potassium metagallate [Pna2$_{1}$, #33]; r2SCAN meta-GGA (remark: without LO-TO splitting); highest phonon wavenumber at q = 0 (without LO–TO splitting) 789 1/cm
Na$_{3}$H$_{2}$F [Immm, #71]; HSE06 hybrid DFT (remark: without LO-TO splitting); highest phonon wavenumber at q = 0 (without LO–TO splitting) 853 1/cm
WTaSi$_{2}$As$_{2}$ [P4mm, #99]; DFT (PBEsol) (remark: without LO-TO splitting); highest phonon wavenumber at q = 0 (without LO–TO splitting) 439 1/cm
Ca$_{2}$SrSSe$_{2}$ [Immm, #71], (001)-plane biaxial strain: -2.4%; DFT-LDA (remark: without LO-TO splitting); highest phonon wavenumber at q = 0 (without LO–TO splitting) 272 1/cm
MgPd3Co2 [P-3m1]; EAM (force field) (remark: without LO-TO splitting); highest phonon wavenumber at q = 0 (without LO–TO splitting) 381 1/cm
SnHfO$_{4}$ [I$\bar{4}$m2, #119]; r2SCAN meta-GGA (remark: without LO-TO splitting); highest phonon wavenumber at q = 0 (without LO–TO splitting) 721 1/cm
Cr$_{3}$Ta$_{4}$ [P6/mmm, #191]; HSE06 hybrid DFT (remark: without LO-TO splitting); highest phonon wavenumber at q = 0 (without LO–TO splitting) 308 1/cm
ZnAuHfMg [F$\bar{4}$3m, #216]; r2SCAN meta-GGA (remark: without LO-TO splitting); highest phonon wavenumber at q = 0 (without LO–TO splitting) 250 1/cm